| Compound | Symmetry | Case | Theory | Remark | Result |
|---|---|---|---|---|---|
| underdense amorphous InGaZnO₄ of density 5.24 g/cm³ | - | mean spectrum of 64 random O atoms, defect-free, 1 eV broadening, energy scale calibrated to ZnO's measured peak | LAK with a full core hole on r2SCAN geometries | such values missed their lab check; a learned potential made the glass | X-ray absorption onset E_onset at the O K edge (0.25 Mb criterion) 531.92 eV; spectral centroid Ec of the oxygen K-edge absorption in the range 528 to 548 eV 538.48 eV; energy position E_max of the only O K-edge XAS maximum 534.3 eV |
| freestanding Hf₀.₅Zr₀.₅O₂ membrane with (-111) faces and 6 cation layers, derived from the monoclinic P21/c polymorph | - | Hf and Zr in alternate planes, bare, doped with 2 Lu for Hf and 1 O vacancy per 44 Å² cell, dopants in the second cation layer | LDA on r2SCAN+rVV10 geometries | not checked against measurements; includes a move of the O vacancy to the surface | Lu dopant solution energy vs. bixbyite Lu₂O₃ taken in and monoclinic HfO₂ expelled 0.091 eV per Lu; ΔE_vac(doped) − ΔE_vac(undoped) with ΔE_vac taken as dopant-side face minus far face -0.69 eV |
| N substituting for O near the a-Al₂O₃/a-InGaZn₄O₇ interface | - | 1.0 Å into the amorphous InGaZn4O7 from interface 1, at a site bonded to 1 Al + 2 Ga + 1 Zn, Fermi level at the VBM of amorphous InGaZn4O7, against N2 molecules and O2 molecules | DFT (r2SCAN) | one site in one model; not checked against measurements | formation energy (q = 0) 4.24 eV; formation energy (q = -1) 4.79 eV |
| h-BN | P63/mmc | Mg on B's site next to O on N's site, at the measured lattice, charge +1, spin 1/2, about Cs symmetry, nucleus: N with 2 B at 1.42 to 1.43 Å and 1 Mg at 1.95 Å, with the most spin, mean of 2 alike | hybrid DFT (HSE06) | - | isotropic part of the nitrogen-14 hyperfine tensor 43.3 MHz; nitrogen-14 anisotropic hyperfine parameter (A∥ − a)/2 21.3 MHz; ¹⁴N quadrupole coupling constant e²qQ/h 1.99 MHz; EFG asymmetry (Vxx − Vyy)/Vzz 0.59; net spin within the atom's Voronoi cell 0.407 electrons; s contribution to the site's PAW-sphere spin magnetisation 0.021 electrons |
| hydroxylated α-Al₂O₃(0001) with a bridging OH density of 15.3 nm⁻² | - | band of the antisymmetric Hf-O stretch of O bonded to two Al and Hf (mixed with the skeletal bend at Al bonded to six O; one mode per cell) at the reacting site before the step O-H* + (O)2HfCl2* → (O)3HfCl* + HCl (earlier: HfCl4 binds at O-H and loses Cl as HCl, then the grafted group loses Cl as HCl to another O-H), 1.4 nm² cell | DFT-PBEsol | such values missed their lab check in r2SCAN+rVV10; less sure, as it couples to atoms that were held | vibrational frequency in the harmonic approximation 751 cm-1 |
| α-cristobalite SiO₂(101) slab bearing 4.9 single silanols (≡Si-OH) per square nanometer of surface | - | band of the rock of CH3 bonded to Si (mixed with the antisymmetric Si-C stretch of CH3 bonded to Si; the 2nd highest in wavenumber of 3 such; 2 modes per cell) at the reacting site before the step O-SiMe3* + ZnEt2 → O-ZnEt* + SiMe3Et (earlier: SiMe3(NMe2) binds at O-H and loses NMe2 as HNMe2), 1.6 nm² cell | rev-vdW-DF2 | not checked against measurements | infrared band strength per cell for out-of-plane polarisation 0.2 km/mol |
| V on Cu's site in amorphous Cu50Ta50 | - | mean over sites | RPBE on r2SCAN geometries | not checked against measurements; a learned potential made the glass; only 1 site gave a value; sites were chosen for an easy hop of the host's atom | binding energy with an adjacent copper vacancy, positive when binding is favorable -0.12 eV; Em into a neighbouring V_Cu 0.94 eV |
| amorphous indium gallium oxide with an atomic In:Ga ratio of 1:2 | - | In atom (bonded to 6 O; to 5 O without the defect; 3.21 Å from the defect) at an O vacancy (charge 0; the missing O was bonded to 3 Ga; nearest metals Ga at 1.4 Å, Ga at 1.6 Å, Ga at 2.3 Å, In at 3.2 Å and In at 3.7 Å) | DFT (r2SCAN) | such values missed their lab check, which had only other elements; a learned potential made the glass; includes a lasting rearrangement of the glass | ¹¹⁵In C_Q -275 MHz; electric-field-gradient (EFG) asymmetry η 0.86 |